Computed values

| Crystal | System | Method | Remark | Mo 3d5/2 binding energy (referenced to the Fermi level, calibrated to one measured line) [eV] | EB(Mo 3d5/2) − EB(substrate Mo 3d5/2) [eV] | Initial-state term of ΔEB(Mo 3d5/2) relative to the substrate line [eV] | Mo 3d5/2 final-state shift vs. the substrate line [eV] |
|---|---|---|---|---|---|---|---|
| Mo(110)-(2×1) with 0.5 ML of O in threefold hollow sites | surface Mo atom (bonded to 2 O, H and 10 Mo; 1.1 Å below the adsorbate-free surface's top heavy atom) beside reacted SiHMe3 (split into C3H9Si (on O) and H (on Mo)), adsorbate coverage of 0.89 per nm² | r²SCAN ΔSCF on r²SCAN+rVV10 geometries | its lab check passed, but had no case like this; other products may be lower | 228.30 | 0.41 | 0.53 | -0.12 |